DFT results

1. C adatom on the Mo(110) surface with an initial I areal density of 6.2 nm⁻², cell cross-section 1.12 nm^2: rev-vdW-DF2 shortest bond from adsorbate C to surface Mo 1.98 Å